DFT results

* ErNi4B (#191): DFT-r2SCAN shear modulus 86 GPa, elastic modulus 223 GPa
* Cu5S4 (#121): DFT-r2SCAN shear modulus 29 GPa, elastic modulus 80 GPa
* K4OBr2 (#139): r²SCAN+rVV10 shear modulus 10 GPa, elastic modulus 25 GPa
* SrAl2Te2Se2 (#66): r²SCAN+rVV10 shear modulus 15 GPa, elastic modulus 38 GPa